Neutral platinum on the germanium site in Pt6Ge2Si in P31m (27-atom cell, from the pure elements) was studied in SevenNet-l3i5 (machine-learned potential), where its E_f equals 0.9 eV. Within PBEsol, a neutral O interstitial in InGa2NAs2 in P3m1 (24-atom cell, from the pure elements) is found to have an E_f of -0.7 eV. Neutral niobium on the tungsten site (next to 3 S and 3 Se) in Nb2W2S5Se3 in P3m1 (48-atom cell, from the pure elements) was studied in r2SCAN+D3(BJ) (remark: doubtful: the cell isn't fully relaxed), where its E_f equals -1.1 eV. Within PBEsol, neutral germanium on the tin site (next to 6 Te) in Sn2GeSeTe2 in P3m1 (24-atom cell, from the pure elements) is found to have an E_f of 0.4 eV.